1. GeH4 adsorbed on amorphous HfO2 with 6.7 OH per nm², coverage 0.84 per nm², intact: RPBE-D3//r2SCAN+rVV10 (remark: not checked against measurements; one small patch, and a learned potential made the glass) adsorption energy (negative if bound) -0.42 eV
2. gas-phase abstraction Ir(EtCp)(chd) + CH3 → Ir(cyclo[C(CHCH3)CHCHCHCH])(chd) + CH4, chd: 1,3-cyclohexadiene: ωB97M-V//ωB97X-D3(BJ) (remark: this method missed its lab check on activation energies) activation enthalpy at 298 K (from separated reactants, doublet path) 39.0 kJ/mol
3. a-InGaZnO$_4$ (low density, 5.24 g/cc), In atom (neighbours O at 2.00, 2.04, 2.13 and 2.15 Å; nearest metal Ga at 3.07 Å; 5.13 Å from the defect) at an O vacancy (charge +1; the missing O was bonded to 1 In and 2 Zn; nearest metals Zn at 2.1 Å, Zn at 2.2 Å, In at 2.2 Å, Zn at 3.5 Å and In at 5.0 Å): r²SCAN (remark: a learned potential made the glass; this form is never the stable one in HSE06) net s spin on the atom (in its PAW sphere) 0.004 electrons, net p spin on the atom (in its PAW sphere) 0.000 electrons, net d spin on the atom (in its PAW sphere) 0.001 electrons
4. cubic InP [F$\bar{4}$3m, no. 216], In vacancy, total magnetic moment 2 μB for q = -1 and 1 μB for q = -2: r²SCAN (remark: the same atoms are lower as another defect; the spin is unsure; such energies were too low in their lab check) vertical emission energy if radiative (electron capture at charge -1) 0.38 eV, vertical photoionization energy (hole release from charge -1) 0.65 eV
5. gas-phase reaction SiF3(NHMe) → SiF3 + NHMe: ωB97M(2)//PBE0-D3(BJ) (remark: not checked against measurements) bond dissociation enthalpy at 298 K 470.2 kJ/mol
6. Ru(0001) fully covered with fcc-site H, C atom (in C9H24NO3Si, which has no bond to the surface; bonded to 3 H and C; one of 3 alike) of reacted (3-aminopropyl)triethoxysilane (turned into C9H24NO3Si (with H from the slab, with no bond to the surface)), 0.63 nm⁻² coverage: r2SCAN+rVV10 (remark: other products may be lower) bond length C-H 1.09 Å, bond length C-C 1.51 Å, height above the adsorbate-free surface's top heavy atom 4.1 Å
7. MoO$_2$(C$_2$H$_5$)Cl/Mo(110): rev-vdW-DF2 C-H bond length within the adsorbate 1.16 Å, C-C bond length within the adsorbate 1.52 Å, Mo-Cl bond length within the adsorbate 2.52 Å, longest Mo-O bond length within the adsorbate 2.26 Å
8. solid BF3, molecular crystal, space group P-1, 8 formula units per primitive cell: PBE0-D4//rev-vdW-DF2 (remark: the same calculation in rev-vdW-DF2 missed its lab check on differences between like compounds) static sublimation energy (no vibrations) 27.9 kJ/mol, sublimation enthalpy at 298 K 23.2 kJ/mol, D4 dispersion part of the static sublimation energy 18.3 kJ/mol
9. interstitial H in amorphous In-Ga oxide (In:Ga = 1:2), 180-atom sample no. 1, Fermi level at the conduction band minimum, against ½H2: HSE (remark: a learned potential made the glass; not checked against measurements; includes a lasting rearrangement of the glass) formation energy at the most stable site (charge -1, as a hydroxyl beside two trapped electrons) -0.22 eV
10. amorphous oxide of In and Zn in the atomic ratio 1:1, Zn atom (bonded to 3 O; to 4 O without the defect; 2.11 Å from the defect) at an O vacancy (charge 0; the missing O was bonded to 2 In and 2 Zn; nearest metals Zn at 1.6 Å, In at 2.0 Å, Zn at 2.1 Å, In at 2.3 Å and Zn at 3.4 Å): r²SCAN (remark: not checked against measurements; a learned potential made the glass; it may ionize in a larger cell; with the core hole its sign may differ) initial-state Zn 1s binding-energy shift (relative to its element's mean in the defect-free film) 1.12 eV, initial-state Zn 1s binding-energy shift (relative to the same atom without the defect) 0.81 eV
11. Ca/O co-substituted wurtzite AlN (8.33% of cation sites Ca, 8.33% of anion sites O), stress-free, Al$_{44}$Ca$_4$N$_{44}$O$_4$ SQS supercell, one configuration, monodomain: HSE (remark: not checked against measurements) piezoelectric constant e33 1.67 C/m², piezoelectric constant e31 -0.64 C/m², piezoelectric constant e15 -0.34 C/m², piezoelectric constant e31,f of a clamped film -1.23 C/m²
12. TiO$_2$ in the rutile structure, (111)-oriented film, in-plane lattice parameters fixed to those of SnO$_2$, space group Cc (No. 9): r2SCAN+rVV10 (remark: not checked against measurements) share of O in the valence band edge 0.96, share of Ti in the conduction band edge 0.95, share of O in the conduction band edge 0.05
13. cubic Y2O3 [Ia-3], Al on Y's site, charge 0, on the Y site with 6 O at 2.25 to 2.33 Å, atom: O with 1 Al at 1.85 Å and 3 Y at 2.36 to 2.40 Å, 1.8 Å from the defect: r²SCAN Bader charge of O (ground state) -1.56 e, change in the Bader charge of O (from the perfect crystal) -0.09 e
14. pristine platinum (111) surface, one impact of a neutral 6.8 eV Xe atom, incidence angle 30° from the surface normal, impact parameters 1.27 and 1.59 Å to two top-layer Pt atoms, slab at 0 K, depth measured from the topmost host atom, positive inward: r2SCAN molecular dynamics (remark: one trajectory, not a mean) gain in potential energy (at 378.9 fs) 1.10 eV
15. ordered Hf$_{0.5}$Zr$_{0.5}$O$_2$ [Pc, no. 7], oxygen divacancy, polar orthorhombic phase, Hf and Zr in alternate (001) planes, charge -1, spin 1/2, on the O site with 2 Hf and 2 Zr at a mean 2.19 Å and the O site with 2 Hf and 2 Zr at a mean 2.19 Å, about C1 symmetry: HSE (remark: this charge is never the stable one) net spin on all the Hf atoms 0.23 electrons, net spin on all the O atoms 0.26 electrons, net spin on all the Zr atoms 0.51 electrons
16. product complex of the gas-phase reaction Si(CH3)3(NHSi(CH3)3) + HOSiH2OSiH2OH → Si(CH3)3(OSiH2OSiH2OH) + Si(CH3)3(NH2), singlet; path: proton relay through the neighboring OH; second reactant: a molecular model of a pair of neighbouring silanols; surface modeled: silica: ωB97X-D3(BJ) Si-O distance (bond that the reaction forms) 1.67 Å, Si-O Mayer bond order (bond that the reaction forms) 1.01, H-N distance (bond that the reaction forms) 1.01 Å, H-N Mayer bond order (bond that the reaction forms) 0.94, H-O distance (bond that the reaction forms) 0.99 Å, H-O Mayer bond order (bond that the reaction forms) 0.85